{"formula": "monoclinic HfO2", "sg": "P21/c", "case": "Mo on Hf's site, charge +1, spin 1/2, about C1 symmetry, nucleus: O with 1 Mo at 1.93 Å and 2 Hf at 2.13 to 2.21 Å, 1.93 Å from the atom with the most spin", "xc": "HSE06 hybrid DFT", "Fermi contact hyperfine coupling a_iso of ¹⁷O [MHz]": 0.26, "anisotropic ¹⁷O hyperfine coupling constant b (A∥ = a + 2b) [MHz]": -6.94, "oxygen-17 quadrupole coupling constant (QCC) [MHz]": -3.19, "nuclear quadrupole coupling asymmetry η": 0.43, "N↑ − N↓ in the atom's Voronoi cell [electrons]": 0.032, "p contribution to the site's PAW-sphere spin magnetisation [electrons]": 0.013}
{"formula": "rocksalt magnesium oxide", "case": "oxygen interstitial, charge +1, spin 1/2, about C2h symmetry, nucleus: O with 6 Mg at 2.10 to 2.13 Å, 2.58 Å from the atom with the most spin, mean of 4 alike", "xc": "DD-PBE0 on HSE06 geometries", "Fermi contact hyperfine coupling a_iso of ¹⁷O [MHz]": -5.22, "anisotropic ¹⁷O hyperfine coupling constant b (A∥ = a + 2b) [MHz]": -5.12, "oxygen-17 quadrupole coupling constant (QCC) [MHz]": -0.49, "N↑ − N↓ in the atom's Voronoi cell [electrons]": 0.028}